DFT results

With r2SCAN, we obtain for the (110) surface of Zr5Mo (space group P4/mmm) (4.7 Å film) a calculated energy band gap of 0.00 eV.
Calculations on a (001)-cut slab of YbLiO2 (around 7 angstroms thick, outermost ytterbium swapped out for yttrium) with PBEsol yield a WF of 4.14 eV.
Calculations on vanadium on the Ti site (next to 3 Al, 12 Mn and 1 Ti) in AlMn8Ti3 (space group P3m1, no. 156) (1 out of 9) with PBEsol yield a DOS near E_F (about ±0.4 eV) of 1.148 states/eV per atom.
Calculations on SrGeF (space group R-3m, no. 166) with PET-MAD-S 1.6 (machine-learned potential) yield an elastic constant C44 of 39.72 GPa, a ν_H of 0.247, a polycrystalline longitudinal sound velocity of 4.773 km s⁻¹, an aggregate shear-wave velocity V_S of 2.765 km s⁻¹ and a Debye temperature Θ_D from the average sound velocity of 332.4 K.
With r2SCAN+SOC, we obtain for a C_Se center in rock-salt ScSe (space group Fm-3m, no. 225) (1 out of 16) a DOS near E_F (about ±0.4 eV) of 0.589 states/eV per atom.
Calculations on AlMoHf6 (space group I4/mmm, no. 139) with MACE-MPA-0 (machine-learned potential) yield a cell volume per atom of 20.3 A^3/atom.
With r2SCAN, we obtain for tetragonal Rh2MnSb a calculated energy band gap of 0.00 eV.
With r2SCAN+rVV10, we obtain for a Te_Se⁰ center (site 1 of 4) in Mn3Se4Te2 (space group P3m1, no. 156) (36-atom cell, chemical potentials of the pure elements) (remark: doubtful: it includes the strain energy of another functional's geometry) an E_form of 0.36 eV.
With WC, we obtain for Rh4BiP3S4 (space group R3) (remark: doubtful) an electron band mass of 0.72 m₀.
Calculations on a Vac_Mo⁰ center (site 1 of 4) in Mo13Nb3 (space group Pm-3m, no. 221) (supercell size: 32 atoms) with r2SCAN+D3(BJ) (remark: doubtful) yield a DOS near E_F (about ±0.4 eV) of 0.637 states/eV per atom.
With r2SCAN, we obtain for a (110)-cut slab of CrGdO4 (around 10 angstroms thick, outermost oxygen swapped out for sulfur) a magnetization M of 1.33 μB/atom.
Calculations on a (10-11)-cut slab of Ni2PtCo2 (thickness ≈ 9 Å, indices referred to the ordered cell, Fe substituted for the outermost Co) with HSE06 yield a DOS near E_F (about ±0.2 eV) of 0.317 states/eV per atom, a DOS spin polarization near E_F of -17.21 % and a maximum site-projected spin moment of 3.363 Bohr magnetons.
Calculations on a neutral Pt vacancy in Nb2PtGa3 (space group P63/mmc) (36-atom cell) with r2SCAN yield a DOS near E_F (about ±0.4 eV) of 0.384 states/eV per atom.
Calculations on a neutral Rh vacancy in RhPd2Cu9 (space group P4/mmm) (48-atom cell, from the pure elements) with vdW-DF2 (remark: doubtful: it includes the strain energy of another functional's geometry) yield an E_form of -0.35 eV.
Calculations on NiZn5 (space group Amm2) with HSE06 yield a DOS near E_F (about ±0.4 eV) of 0.252 states/eV per atom.
Calculations on an Al_i⁰ center in AlGa5InSb7 (space group Cm, no. 8) (28-atom cell, chemical potentials of the pure elements) with HSE06 (remark: doubtful: it includes the strain energy of another functional's geometry) yield an E_form of 2.54 eV.
Calculations on F substituting for O (2-fold site) in ZnP2O4H4 (space group Pmma) (1 in 16) with rVV10 yield a calculated max. energy gap near E_F of 3.486 eV and a calculated E_LUMO − E_HOMO of 0.000 eV.
With N12-SX, we obtain for ZnInNO (space group Pca21) an onset of the high-absorption region (α ≥ 10/μm) of 1.982 eV, a reflectance (589 nm) of 19.00 %, a RI at 589 nm of 2.395, an extinction coefficient κ (λ = 589 nm) of 0.548, a RI at 193 nm of 2.334 and an extinction coefficient κ (λ = 193 nm) of 1.019.
Calculations on BeCs4P2 (space group R-3m, no. 166) with PET-OMAD-S (machine-learned potential) yield an elastic constant C44 of 5.16 GPa, a ν_H of 0.309, a polycrystalline longitudinal sound velocity of 2.598 km s⁻¹, an aggregate shear-wave velocity V_S of 1.366 km s⁻¹ and a Debye temperature Θ_D from the average sound velocity of 134.7 K.
Calculations on In3TiZr4(100) (space group I4/mmm, no. 139) (film 10.8 angstroms in thickness) with HSE06 yield a WF of 3.83 eV.
Calculations on a Vac_Cd⁰ center (site 2 of 5) in ZnCd5STe5 (space group Pmm2, no. 25) (supercell size: 24 atoms) with PBEsol (remark: doubtful) yield a net spin magnetic moment per cell of 0.269 Bohr magnetons and a maximum site-projected spin moment of 0.033 Bohr magnetons.
Calculations on Zr3PbO7 (space group P21/m, no. 11) with HSE06 yield a calculated max. energy gap near E_F of 4.248 eV and a calculated E_LUMO − E_HOMO of 4.248 eV.
With PBEsol, we obtain for a neutral Ga vacancy in In2GaN3 (space group C2221) (24-atom cell) (remark: doubtful: the moment doesn't fit the electron count, so bands are partly filled on this k-mesh) a net spin magnetic moment per cell of 2.851 Bohr magnetons and a maximum site-projected spin moment of 0.543 Bohr magnetons.
With r2SCAN+rVV10, we obtain for Cu substituting for Ga in zinc-blende GaSb (space group F-43m) (1 in 16) (remark: doubtful) a ΔE_sub of 0.83 eV.